Calculations on the (100) facet of orthorhombic copper germanium selenide (7.9 Å film) with GGA-PBEsol yield an E_surf of 0.36 J m-2.

With MACE-MPA-0 (machine-learned potential), we obtain for the (010) surface of CoFe in Cmmm (8.0 Å film) an E_surf of 2.35 J m-2.

With PBE+D3, we obtain for the (11-20) facet of ordered HgS0.5Te0.5 in #160 (6.5 Å film) (remark: doubtful: it includes the strain energy of another functional's geometry) an E_surf of 0.28 J m-2.

Calculations on the (100) surface of rutile VO2 in P42/mnm (11.4 Å film) with PET-OMat-S (machine-learned potential) yield an E_surf of 1.03 J m-2.

Experimentally, Co (phase not stated) has a mean surface energy of 2.282 J/m² (high temperature, printed temperature unit doubtful). Calculations on the (0001) facet of dhcp cobalt metal (9.9 Å film) with WC (remark: doubtful: it includes the strain energy of another functional's geometry) yield an E_surf of 2.46 J m-2.

Calculations on the (110) facet of L21 MnAu2Al (9.0 Å film) with RPBE (remark: doubtful: it includes the strain energy of another functional's geometry) yield an E_surf of 0.77 J m-2.

With GGA-PBEsol, we obtain for the (010) facet of InGa2P2As in #44 (6.0 Å film) an E_surf of 0.78 J m-2.

Calculations on the (11-20) facet of Hf2Zr2C3N in #166 (8.2 Å film) with r2SCAN+rVV10 (remark: doubtful: it includes the strain energy of another functional's geometry) yield an E_surf of 3.78 J m-2.

Calculations on the (11-20) surface of wurtzite AlN in P63mc (4.7 Å film) with r²SCAN (remark: doubtful: it includes the strain energy of another functional's geometry) yield an E_surf of 2.58 J m-2.

With GGA-PBEsol, we obtain for the (100) facet of Ag2CuSn in #31 (9.2 Å film) an E_surf of 0.81 J m-2.

With PET-MAD-S 1.6 (machine-learned potential), we obtain for the (11-20) facet of ordered InP0.6As0.4 in #160 (8.6 Å film) an E_surf of 0.64 J m-2.

Calculations on the (110) facet of tetragonal molybdenum monoboride (4.4 Å film) with GGA-PBEsol (remark: doubtful: it includes the strain energy of another functional's geometry) yield an E_surf of 3.19 J m-2.

Calculations on the (001) facet of iron pyrite (FeS2) (10.7 Å film) with PW91 (remark: doubtful: it includes the strain energy of another functional's geometry) yield an E_surf of 1.08 J m-2.

Calculations on the (010) facet of Ta2O5 (tantalum(V) oxide) in #65 (19.5 Å film) with MACE-MPA-0+D3(BJ) (machine-learned potential) yield an E_surf of 0.92 J m-2.

Calculations on the (010) facet of ordered NbAs0.5P0.5 in #44 (3.4 Å film) with WC (remark: doubtful: it includes the strain energy of another functional's geometry) yield an E_surf of 2.12 J m-2.

Calculations on the (110) facet of RuNiCu in #107 (5.5 Å film) with r²SCAN (remark: doubtful: it includes the strain energy of another functional's geometry) yield an E_surf of 2.46 J m-2.

Calculations on the (100) facet of BaSn in #63 (10.7 Å film) with GGA-PBE yield an E_surf of 0.67 J m-2.

With r²SCAN, we obtain for the (11-20) facet of silver subfluoride (Ag2F) (5.9 Å film) an E_surf of 0.80 J m-2.

Calculations on the (11-20) facet of Zn3SSeTe in #156 (8.2 Å film) with GGA-PBE yield an E_surf of 0.22 J m-2.

In experiments on Fe (Im-3m), the mean surface energy is 1.95 J/m². With SevenNet-l3i5 (machine-learned potential), we obtain for the (110) facet of bcc elemental iron in #229 (13.8 Å film) an E_surf of 1.53 J m-2.

Experimentally, CdO (Fm-3m) has a mean surface energy of 0.5 J/m² (rough surface enthalpy from heat of dissolution of powder, heat of solution calorimetry). Calculations on the (110) facet of CdO (cadmium(II) oxide) in #225 (6.7 Å film) with PET-OMAD-S (machine-learned potential) yield an E_surf of 1.30 J m-2.

With MACE-MPA-0 (machine-learned potential), we obtain for the (010) facet of WCrGe2Si2 in #38 (9.1 Å film) an E_surf of 1.38 J m-2.

Calculations on the (110) surface of zinc-blende GaSb in F-43m (4.4 Å film) with LDA (remark: doubtful: it includes the strain energy of another functional's geometry) yield an E_surf of 0.54 J m-2.

Calculations on the (100) facet of ordered Si1.5Ge0.5C in #119 (4.9 Å film) with GGA-PBE (remark: doubtful: it includes the strain energy of another functional's geometry) yield an E_surf of 1.37 J m-2.